{"formula": "Fe3Ir4", "sg": "I4/mmm", "xc": "DFT-PBEsol", "remark": "doubtful", "magnetic moment [Bohr magnetons per atom]": 0.93}
{"formula": "H6FeO3F3", "sg": "R3m", "xc": "DFT-r2SCAN", "remark": "not the ground state", "magnetic moment [Bohr magnetons per atom]": 0.38}